With transition-state theory on rev-vdW-DF2//r2SCAN+rVV10, we obtain for the reaction OH* + tBuOH → OtBu* + H2O (surface group's replacement) on (101)-oriented alpha-cristobalite SiO2 with a silanol number of 4.9 OH/nm2 (all single silanols) (computational cell spanning 1.63 nm^2) (remark: not checked against measurements) a log10 of the rate constant of crossing the barrier in s⁻¹ (from the adsorbed state, 100 °C) of -5.8, a log10 of the rate constant of crossing the barrier in s⁻¹ (from the adsorbed state, 200 °C) of -1.9, a log10 of the rate constant of crossing the barrier in s⁻¹ (from the adsorbed state, 300 °C) of 0.6 and a log10 of the rate constant of crossing the barrier in s⁻¹ (from the adsorbed state, 400 °C) of 2.4.